r2SCAN ΔSCF on r2SCAN+rVV10 geometries predicts that an N atom (in NO; bonded to O, and to 2 Si of the surface) of reacted NO (inserted into a surface Si-Si bond) on Si(100)-(2×1) with two H atoms per dimer, one at each end (adsorbed at a surface density of 0.85 × 10¹⁴ per cm²) (remark: not checked against measurements; other products may be lower; less sure, as electrons probably drifted into a level that the hole pulls down) has a core-level N 1s binding-energy shift (relative to N bonded to 3 H in gaseous NH3) of -1.70 eV and a final-state (screening) part of the N 1s shift (relative to N bonded to 3 H in gaseous NH3) of -4.38 eV.

HSE06 ΔSCF on r2SCAN+rVV10 geometries predicts that an N atom (bonded to 2 C and Ga) of intact adsorbed Ga(NMe2)3 on amorphous InGaZnO4 with 6.9 OH per nm² (coverage 0.86 per nm²) (remark: not checked against measurements; one small patch, and a learned potential made the glass; the surface is metastable, as it has a lower form; a bond of the surface opens) has a core-level N 1s binding-energy shift (relative to N bonded to 2 C and Ga in gaseous Ga(NMe2)3) of -0.77 eV.

HSE06 ΔSCF on r2SCAN+rVV10 geometries predicts that an N atom (in C8H24N4Ta; bonded to 2 C and Ta; one of 4 alike) of the adsorbed product of the step O-H* + Ta(NMe2)5 → O-Ta(NMe2)4* + HNMe2 on hydroxylated hexagonal (wurtzite) ZnO(10-10) with terminal OH at 3.0, bridging OH at 3.0 and H2O at 3.0 per nm² (adsorbed at a surface density of 0.75 × 10¹⁴ per cm²) (remark: not checked against measurements; the product may have lower forms) has a core-level N 1s binding-energy shift (relative to N bonded to 2 C and Ta in gaseous Ta(NMe2)5, a mean over 5 such atoms) of -0.63 eV.

RPBE ΔSCF on r2SCAN+rVV10 geometries predicts that an N atom (in C6H18N3Sn; bonded to 2 C and Sn, and to Si of the surface; N-C 1.48 to 1.49 Å, N-Sn 2.39 Å, N-surface Si 1.86 Å) of reacted Sn(NMe2)4 (split into C6H18N3Sn (on Ni and Si) and C2H6N (on Si)) on clean NiSi(010) (Pnma setting, b the shortest axis) (adsorbed at a surface density of 0.44 × 10¹⁴ per cm²) (remark: not checked against measurements; the thin slab distorts; the surface is metastable, as it has a lower form; other products may be lower) has a core-level N 1s binding-energy shift (relative to N bonded to 2 C and Sn in gaseous Sn(NMe2)4, after adding the adsorbate-free surface's work function) of 0.28 eV.

CCSD(T) with a fixed core hole on r2SCAN+rVV10 geometries gives an N atom (bonded to H and 2 C) of gaseous N,N'-dimethylacetamidine (HMe-amd) (one molecule in free space) a core-level N 1s binding-energy shift (relative to N bonded to 3 H in gaseous NH3) of -0.42 eV.

PBEsol ΔSCF on r2SCAN+rVV10 geometries predicts that an N atom (in C11H24N3Zr; bonded to H, 2 C and Zr; donating an H bond to O) of reacted ZrCp(NMe2)3 (turned into C11H24N3Zr (with H from the slab, on Hf and O)) on hydroxylated monoclinic HfO2(001), with 7.6 bridging OH per nm² (coverage 0.95 per nm²) (remark: not checked against measurements; other products may be lower) has a core-level N 1s binding-energy shift (relative to N bonded to 2 C and Zr in gaseous ZrCp(NMe2)3, a mean over 3 such atoms) of 2.15 eV.

r2SCAN ΔSCF predicts that the Ni interstitial (Ni_i) in wurtzite gallium(III) nitride (charge 0, atom: N with 1 Ni at 1.87 Å and 3 Ga at 1.88 to 1.96 Å, 1.9 Å from the defect) (remark: such values missed their lab check) has a core-level N 1s binding-energy shift (relative to the perfect crystal) of -0.47 eV, an initial-state part of the N 1s shift (relative to the perfect crystal) of -0.25 eV and a final-state (screening) part of the N 1s shift (relative to the perfect crystal) of -0.22 eV.

HSE06 ΔSCF predicts that an N atom (bonded to 4 Si at 1.80 to 1.92 Å; 4.2 Å from the defect's centre; 1.0 Å into the amorphous SiO2 from the interface at the Si face (0001) of 4H-SiC) at an O vacancy (charge +2; 3.9 Å into the amorphous SiO2 from the interface at the Si face (0001) of 4H-SiC) in a stack of nitrided SiO2 on the (0001) and (000-1) faces of 4H-SiC (remark: atoms' shifts narrowly missed their lab check; one small model of the interface; not converged with the cell's size) has a core-level N 1s binding-energy shift (relative to the same atom without the defect) of 2.38 eV.

RPBE ΔSCF on r2SCAN+rVV10 geometries predicts that an N atom (in C6H18N3Ti; bonded to 2 C and Ti) of the adsorbed product of the step Ti(NMe2)4 → Ti(NMe2)3* + NMe2* on clean Pd(111) surface (adsorbed at a surface density of 0.95 × 10¹⁴ per cm²) (remark: not checked against measurements; the product may have lower forms) has a core-level N 1s binding-energy shift (relative to N bonded to 2 C and Ti in gaseous Ti(NMe2)4, after adding the adsorbate-free surface's work function) of 0.05 eV.

r2SCAN ΔSCF on HSE06 geometries predicts that an N atom (bonded to 4 Ga at 1.95 to 1.97 Å; 3.2 Å from the defect's centre; 3.4 Å into the GaN from the interface) at an N vacancy (charge +1; 4.4 Å into the GaN from the interface) in a stack of SiO2 on (1-100) GaN (remark: atoms' shifts narrowly missed their lab check; one small model of the interface) has a core-level N 1s binding-energy shift (relative to the mean line inside the GaN without the defect) of 0.52 eV.

RPBE ΔSCF on r2SCAN+rVV10 geometries predicts that an N atom (in a molecule with no bond to the surface; bonded to 2 C and Si) of intact adsorbed SiH3(NiPr2) on clean Ir(111) surface (adsorbed at a surface density of 0.98 × 10¹⁴ per cm²) (remark: not checked against measurements; at best metastable, as a reacted form is lower) has a core-level N 1s binding-energy shift (relative to N bonded to 2 C and Si in gaseous SiH3(NiPr2), after adding the adsorbate-free surface's work function) of -0.79 eV.

HSE06 ΔSCF on r2SCAN+rVV10 geometries predicts that an N atom (in H3N2; bonded to H and N, and to Ti of the surface; accepting an H bond from O) of the adsorbed product of the step N2H4 → NHNH2* + H* (N2H4 dissociates at a bond to H) on pristine rutile TiO2(110) (adsorbed at a surface density of 0.87 × 10¹⁴ per cm²) (remark: not checked against measurements; the product may have lower forms) has a core-level N 1s binding-energy shift (relative to N bonded to 2 H and N in gaseous N2H4) of -1.61 eV.